First-principles data

V₂Ru₃Ge (vanadium ruthenium germanide) (Cmmm)
functional: r2SCAN meta-GGA
DOS at the Fermi level: 0.47 per eV per atom